Formula  Symmetry  Case  Theory  Remark  Only thermodynamically stable charge state [e]
wurtzite zinc oxide  P63mc, #186  (Ga_Zn + Na_Zn) complex  HSE06  shallow levels aren't counted  0
zinc-blende SiGe  F-43m, #216  (C_Si + O_i) complex, ordered alloy phase  HSE06  C_Si–O_i(0) can rearrange into a lower defect; shallow levels aren't counted  0
α-tin monoxide  -  (F_O + v_Sn) complex  HSE06  shallow levels aren't counted  -1
cubic cadmium telluride  -  (Ag_Cd + H_i) complex  HSE06  shallow levels aren't counted  0
cubic gallium arsenide  -  (N_As + Si_As) complex  HSE06  shallow levels aren't counted  -1
diamond cubic Si  Fd-3m  Al on Si's site next to As on Si's site  HSE06  shallow levels aren't counted  0
InGaZnO4  P2/m  Ga on Zn's site next to interstitial H, an ordered alloy  HSE06  shallow levels aren't counted  2
alpha-gallium nitride  -  (F_N + F_i) complex  HSE06  shallow levels aren't counted  1
zinc-blende indium phosphide  F-43m, #216  (Mg_In + O_P) complex  HSE06  shallow levels aren't counted  0
3C-silicon carbide  F-43m, #216  (P_Si + P_Si) complex  HSE06  shallow levels aren't counted  2
zinc-blende GaP  F-43m  N on P's site  HSE06  shallow levels aren't counted  0
CuAu-I ordered GaInAs2  P-4m2, #115  (C_As + Te_As) complex, ordered alloy phase  HSE06  shallow levels aren't counted  0